First-principles data

compound, functional, remark, result
orthorhombic NaMgF₃(001)/cubic CaF₂(110), r²SCAN+rVV10, -, W_sep 0.77 J/m2; minimum interfacial distance 2.25 angstrom; interface dipole (ID) 0.21 eV
Ni(111)/BaO-terminated BaSnO₃(001) (cubic perovskite structure) interface, r²SCAN+rVV10, this method failed a lab check: a work of adhesion's change between two substrates, W_sep 0.89 J/m2; interfacial work of adhesion (bounded above by 2γ of the metal) 0.89 J/m2; contact angle (CA) 130 degrees
Ti(0001)/ZrO₂(210) (polar orthorhombic hafnia structure) interface, r²SCAN+rVV10, this method failed its lab check, W_sep 2.61 J/m2; interfacial work of adhesion (bounded above by 2γ of the metal) 2.61 J/m2; contact angle (CA) 85 degrees
cubic Ge(110)/cubic GaN(110), r²SCAN+rVV10, -, W_sep 1.85 J/m2; minimum interfacial distance 1.94 angstrom; interface dipole (ID) 0.46 eV